DFT results

ordered Mg0.5Zn0.5O in No. 26, substitutional Re on the Zn site (Re_{Zn}), an ordered alloy | HSE06 hybrid DFT | emission width at 300 K (hole capture at charge +2) 0.70 eV